Q: What does r²SCAN give for tetragonal Mg3Ni2Ag (space group No. 123)?
A: The reflection dip wavelength λ_dip is 520 nm and the reflectance at the local minimum of the reflection spectrum is 53 %.

Q: What does r²SCAN give for monoclinic CuP4 (space group No. 14)?
A: The reflection dip wavelength λ_dip is 720 nm and the reflectance at the local minimum of the reflection spectrum is 30 %.